{"compound": "wurtzite CoO(0001) with 5.7 bridging OH per nm² (a model of cobalt's native oxide)", "system": "reaction Ru(tmm)(CO)3 → C7H5O3Ru* + H* (by C-H scission, and then H2O leaves to the gas; Ru(tmm)(CO)3 = tricarbonyl(trimethylenemethane)ruthenium) at a full inhibitor layer of aniline (bound by aniline + OH* → C6H6N* + H2O; 3.6 per nm²), 1.40 nm² cell, gas at 10 Pa", "method": "transition-state theory on rev-vdW-DF2//r2SCAN+rVV10", "remark": "not checked against measurements; an upper limit; from a constrained structure, not a true saddle; this method nearly closes the oxide's gap; with estimated vibrations", "Arrhenius activation energy referenced to the adsorbed state at 250 °C [eV]": 1.75, "log10[k(250 °C)/s⁻¹] for the adsorbed precursor state reacting": -4.0, "log10 of the reaction probability per surface collision at 250 °C": -17.2}
{"compound": "pristine W(110)", "system": "reaction [C4H9S]* + MoO2Cl2 → Cl* + [C4H9S]MoO2Cl* at a full inhibitor layer of butanethiol (bound by BuSH → C4H9S* + ½ H2; 6.1 per nm²), 1.48 nm² cell, gas at 10 Pa", "method": "transition-state theory on r2SCAN+rVV10", "remark": "not checked against measurements; from a constrained structure, not a true saddle; the adsorbed precursor is ionized, so this holds only at about one per cell; the top may be a constrained point on the way into the layer; with estimated vibrations", "Arrhenius activation energy referenced to the adsorbed state at 400 °C [eV]": 2.15, "lg(A/s⁻¹) for the forward reaction of the adsorbed reactant, T = 400 °C": 12.0, "log10[k(400 °C)/s⁻¹] for the adsorbed precursor state reacting": -4.1}